Simulation summary

gaseous ZrF2Cl⁺, singlet, cation of: chlorodifluorozirconium / ωB97X-D3(BJ) / zero-point energy 0.151 eV
H2O/Si(111):F, with each top-layer Si bonded to a single F, coverage 0.87 per nm², intact / rev-vdW-DF2//r2SCAN+rVV10 (remark: not checked against measurements; an idealized termination) / adsorption energy E_ads (negative = exothermic) -0.20 eV